Simulation summary

When gaseous AsH2(NEt2) (name: (diethylamino)arsine) is calculated with ωB97M-V//ωB97X-D3(BJ) (remark: the ion is at best metastable), the As(4p) character of the attached electron's orbital at the anion's equilibrium geometry is 78 %, the N(2p) character of the attached electron's orbital at the anion's equilibrium geometry is 12 %, the share of the attached electron's orbital in the relaxed anion not accounted for by the isolated atoms' occupied shells is 5 % and the RMS orbital radius of the additional electron in the relaxed negative ion is 2.1 angstrom.

We ran ωB97M-V//ωB97X-D3(BJ) on gaseous As(tBu)Cl2 (name: (tert-butyl)dichloroarsine) and found that its As(4p) character of the attached electron's orbital at the anion's equilibrium geometry is 72 %, its Cl(3p) character of the attached electron's orbital at the anion's equilibrium geometry is 22 % and its RMS orbital radius of the additional electron in the relaxed negative ion is 1.9 angstrom.

When gaseous As(NMe2)2 (name: bis(dimethylamido)arsenic) is calculated with ωB97M-V//ωB97X-D3(BJ), the As(4p) character of the attached electron's orbital at the anion's equilibrium geometry is 94 % and the RMS orbital radius of the additional electron in the relaxed negative ion is 1.8 angstrom.

We ran ωB97M-V//ωB97X-D3(BJ) on gaseous AsF (name: arsenic monofluoride) and found that its As(4p) character of the attached electron's orbital at the anion's equilibrium geometry is 93 %, its F(2p) character of the attached electron's orbital at the anion's equilibrium geometry is 5 % and its RMS orbital radius of the additional electron in the relaxed negative ion is 1.8 angstrom.